DFT results

ZrSn2PtS8 in C2/m by r²SCAN -> harmonic average of the effective mass of holes over crystal directions 0.944 m_0